{"compound": "Ti₅CN₄", "space_group": "C2/m", "system": "point defect C_N[0] (site 2 of 2), supercell size: 30 atoms", "method": "DFT-r2SCAN", "density of states within about 0.4 eV of the Fermi level [states/eV per atom]": 0.343}
{"compound": "Zn₂Cd₂S₃Se", "space_group": "Amm2", "method": "MACE-MPA-0 (machine-learned potential)", "volume [Å³ per atom]": 24}